| formula | space group | system | method | remark | result |
|---|---|---|---|---|---|
| HfZrN | Pmn2₁ | - | DFT-r2SCAN | - | enthalpy of formation -1.37 eV atom⁻¹ |
| Mg₂BeBN₃ | P6₃/mmc | - | DFT-PBEsol | - | electron effective mass 0.35 m0 |
| TiPdGe | F-43m | -0.75% biaxial strain in the (110) plane | WC | - | theoretical energy band gap 0.64 eV |
| KAl₂NbO₆ | R3 | - | OFR2 | doubtful | reciprocal of the direction-averaged inverse hole effective mass 3.607 m0 |
| Ga₂Al₃N₃P₂ | R3m | pressurized to 5 GPa | DFT-r2SCAN | - | atomic volume 13.7 Å³/atom |
| InAuSb₂ | Pmm2 | at the lattice parameters of InGaSb₂ | DFT-PBEsol | - | mean nearest-neighbour distance 2.897 Å; ⟨d⟩ from the Au site to its 6 NNs 2.941 Å |
| MgPbSn₄Se₆ | P2/m | under +3.6% shear between [001] and [010] | WC | - | theoretical energy band gap 0.00 eV |
| NbRuAs | F-43m | - | DFT-PBEsol | - | isotropically averaged refractive index n(λ → ∞) 4.720; refractive index difference n_e − n_o 0.000 |